Simulation summary

| Compound | Symmetry | System | Theory | Remark | Typical distance from O to the nearest O [Å] | Typical distance from O to the nearest Si [Å] | Typical distance from O to the nearest Ti [Å] | Typical distance from Si to the nearest Si [Å] | Typical distance from Si to the nearest Ti [Å] | Typical distance from Ti to the nearest Ti [Å] |
|---|---|---|---|---|---|---|---|---|---|---|
| titanium monosilicide (TiSi) | Pnma | oxygen atoms inserted at random interstitial positions, concentration of 12.0 per 100 host sites | DFT-PBEsol | a cell changed shape, which a film might not allow | 3.34 | 1.71 | 1.98 | 2.42 | 2.55 | 3.16 |